crystal & symmetry & system & method & remark & formation energy E$_f$ [eV] \\
\hline
pinchite (Hg$_5$O$_4$Cl$_2$) & - & neutral Hg monovacancy (site 1 of 3), supercell size: 44 atoms, reference: pure elements & HSE06 hybrid DFT & doubtful: it includes the strain energy of another functional's geometry & 4.46 \\
Zr$_2$C & P$\bar{3}$m1, no. 164 & neutral C monovacancy, in the carbon-rich limit, using a cell of 27 atoms & r2SCAN meta-GGA & - & 2.85 \\
WTaS$_2$Se$_2$ & P3m1, no. 156 & neutral Se monovacancy (next to 3 Ta), supercell size: 24 atoms, reference: pure elements & vdW-DF-C09 & doubtful: it includes the strain energy of another functional's geometry & 2.54 \\
Pt$_7$CaBa$_2$B$_2$ & C2/m, no. 12 & neutral Pt antisite on the Ba site, supercell size: 36 atoms, reference: pure elements & r2SCAN meta-GGA & - & 2.93 \\
Hg$_3$Cd$_3$S$_5$Te & P3m1, no. 156 & neutral Cd antisite on the Hg site (site 1 of 3), supercell size: 36 atoms, reference: pure elements & DFT (PBEsol) & - & -0.86 \\
ordered InAs$_{0.25}$Sb$_{0.75}$ & Pm, no. 6 & neutral Sb monovacancy (site 1 of 3), supercell size: 32 atoms, reference: pure elements & DFT (PBEsol) & - & 2.12 \\
Zn$_3$Cd$_2$Mg$_3$S$_8$ & Pm, no. 6 & neutral Mg antisite on the Cd site (site 2 of 2), supercell size: 32 atoms, reference: pure elements & r2SCAN meta-GGA & - & -1.76 \\
AlGa$_4$InSb$_6$ & P2, no. 3 & neutral Sb monovacancy (next to 1 Al, 2 Ga and 1 In), supercell size: 24 atoms, reference: pure elements & GAM & doubtful: it includes the strain energy of another functional's geometry & 1.62 \\
SrLi$_2$AsH & Cmcm, no. 63 & neutral H monovacancy, supercell size: 40 atoms, reference: pure elements & PBEsol+D3(BJ) & doubtful: it includes the strain energy of another functional's geometry & 1.21 \\
TcF$_2$Cl$_2$ & Cmmm, no. 65 & neutral Tc antisite on the Cl site, supercell size: 30 atoms, reference: pure elements & r²SCAN+rVV10 & - & 2.87 \\
ordered Ge$_{0.2}$Si$_{0.8}$O$_2$ & F222, no. 22 & neutral Ge antisite on the Si site, supercell size: 30 atoms, reference: pure elements & r²SCAN+rVV10 & doubtful: it includes the strain energy of another functional's geometry & 3.92 \\
Al$_5$Ti$_4$ & I4/mmm, no. 139 & neutral Al monovacancy (next to 6 Al and 6 Ti), in the aluminum-rich limit, using a cell of 27 atoms & HSE06 hybrid DFT & doubtful: it includes the strain energy of another functional's geometry & 2.17 \\
Fe$_2$K$_2$Rb$_4$O$_5$ & Cm, no. 8 & neutral O monovacancy (site 3 of 3), supercell size: 26 atoms, reference: pure elements & r²SCAN+rVV10 & - & 5.27 \\
Rb2GeCl4Br2 & I4/mmm & neutral Rb vacancy, 36-atom cell, from the pure elements & r²SCAN+D3(BJ)-ATM & doubtful: it includes the strain energy of another functional's geometry & 5.72 \\
ZnScMg$_2$ & F$\bar{4}$3m, no. 216 & neutral Sc monovacancy, supercell size: 32 atoms, reference: pure elements & r2SCAN meta-GGA & doubtful & -0.30 \\
TiSnPtS6 & Cm & neutral Ti interstitial, 27-atom cell, from the pure elements & HSE06 hybrid DFT & doubtful: it includes the strain energy of another functional's geometry & -1.70 \\